Calculated properties

| formula | space group | system | theory | remark | result |
|---|---|---|---|---|---|
| K2H2MnOF5 | P2_1/m | - | mBEEF | not the ground state | largest spin moment on one atom 3.736 μB |
| InGa2Al5N8 | C222 | neutral Al_Ga defect, 32-atom simulation cell, with respect to the elemental phases | N12 | - | defect formation energy -1.5 eV |
| RhNi3Se8 | P-3m1 | sheet, 2 layers | rVV10 | - | density of states within about 0.2 eV of the Fermi level 0.379 states/eV per atom |
| SrCu2SnSb2 | P-3m1 | neutral V_Sb defect, 24-atom supercell | r²SCAN | - | density of states within about 0.4 eV of the Fermi level 0.370 states/eV per atom |
| RhPt5 | P4/mmm | (110)-oriented surface, t_film = 7.8 Å | SCAN+rVV10 | - | work function 5.8 eV |
| GdSI | - | Bi_S defect in a sheet, 1 of 12 replaced | HISS | doubtful | calculated widest gap near the Fermi level 1.341 eV |
| Zr2BiO2 | I4/mmm | (101)-oriented surface, t_film = 10.6 Å | r²SCAN | - | density of states within about 0.2 eV of the Fermi level 0.362 states/eV per atom |
| InZnVF6 | P312 | (11-20)-oriented surface, t_film = 5.3 Å | GGA-PBEsol | - | calculated band gap 0.9 eV |
| VCo4Ga3 | I4/mmm | (100)-oriented surface, t_film = 4.0 Å | GGA-PBEsol | - | work function 4.9 eV |
| TiTa | P4/mmm | neutral Ti_Ta defect (8-fold site), Ti-rich limit, 32-atom supercell | HSE | doubtful: it includes the strain energy of another functional's geometry | defect formation energy 0.2 eV |
| Ba2PtGa | R3m | (11-20) surface, 9.0 Å film | rev-vdW-DF2 | - | density of states within about 0.2 eV of the Fermi level 0.769 states/eV per atom |
| Cd3Hg2S4Se | I-4m2 | - | Stillinger-Weber (force field) | without LO-TO splitting | top optical phonon 378 cm-1 |